Calculated properties

AM05 run on InGaBAs₃ (P3m1, trigonal), neutral Ga-on-In antisite defect, 24 atoms/cell finished: density of states within about 0.4 eV of the Fermi level = 0.064 states/eV per atom
PET-MAD-S 1.6 (machine-learned potential) run on Zn₂Al₃ (Immm, orthorhombic), (0 0 1) facet, t_film = 21.2 Å finished: surface energy = 1.08 J/m²
PET-MAD-S 1.6 (machine-learned potential) run on Cs2AgInCl2F4 (I4/mmm) finished: energy of formation = -2.29 eV per atom
DFT-r2SCAN run on CaZnO₂ (R3̄m, rhombohedral), (112̄0) facet, t_film = 8.0 Å finished: ionization potential = 4.10 eV